crystal & space group & case & method & remark & result \\
\hline
low-density non-crystalline InGaZnO$_4$ (mass density 5.24 g/cm³) & - & In atom (with a share of the trapped electrons; neighbours O at 2.15, 2.29, 2.31 and 2.54 Å; nearest metal In at 2.86 Å; 3.44 Å from the defect) at interstitial H (charge -1; as a hydroxyl; nearest metals In at 2.6 Å, Zn at 2.6 Å, Ga at 3.0 Å, Ga at 3.0 Å and Ga at 3.1 Å) & r2SCAN & a learned potential made the glass; metals trap two of the electrons, and in HSE06 such forms are almost never as stable as charge +1 & s-electron gain inside the atomic sphere vs. the same atom with no defect 0.23 \\
bare Ir(111) & - & Cl atom (bonded to Ta) of intact adsorbed TaCl5, coverage 0.98 per nm² & r2SCAN ΔSCF on r2SCAN+rVV10 geometries & its lab check passed, but had no case like this; a charge-transfer final state, so the main line may lie higher & chlorine 2p3/2 electron binding energy below the Fermi level after calibration against a single experimental peak 197.89 eV \\
a 5-layer stack of MoSe2 in AbA CaC AbA CaC AbA stacking & - & sites lettered from the bottom, anions in capitals & optB86b-vdW & not checked against measurements & avg. ESP at layer 2 atoms minus avg. ESP at layer 1 atoms (bottom-up numbering) 58.0 mV; avg. ESP at layer 3 atoms minus avg. ESP at layer 2 atoms (bottom-up numbering) -47.5 mV; avg. ESP at layer 4 atoms minus avg. ESP at layer 3 atoms (bottom-up numbering) 47.5 mV; avg. ESP at layer 5 atoms minus avg. ESP at layer 4 atoms (bottom-up numbering) -58.0 mV \\
Ru(s) & P63/mmc & etch reaction Ru(s) + 3 CO(g) → Ru(CO)3(g) & rev-vdW-DF2//r2SCAN+rVV10 & only r2SCAN+rVV10 has a lab check's verdict & energy of the overall reaction per atom removed -0.02 eV \\